LDA predicts that cubic Bi3YCl12 (space group Im-3m) has a bulk modulus of 39 GPa.
LDA (VWN) gives orthorhombic Zr3ScN (space group Cmcm) (remark: doubtful: the average over energy may be far from the value at the Fermi level itself, and can even change the other way) a density of states within about 0.4 eV of the Fermi level of 0.731 states/eV per atom.
r²SCAN predicts that trigonal HfSeTe (space group P3m1) has a density of states within about 0.2 eV of the Fermi level of 0.138 states/eV per atom.
PBE gives triclinic Ti2ZrHfN4O2 (space group P1) a highest zone-centre vibration of the computed cell of 795.6 cm⁻¹ and an energy of mixing from ZrTiN2O and HfTiN2O in the Cc structure of 0.349 meV/atom.